DFT results

PBE0-D3(BJ) predicts that the gas-phase reaction Sb(CF3)Cl2 → SbCl2 + CF3 has a Sb-C bond length to the leaving ligand in the reactant of 2.233 Å, a Wiberg-Mayer bond order to the leaving group (total) of 0.79, a k_rel (relaxed force constant) of the bond undergoing dissociation of 178 N/m, a Bader charge of the leaving ligand in the reactant of -0.41 e and a vertical electronic dissociation energy (unrelaxed fragments) of 224 kJ mol⁻¹.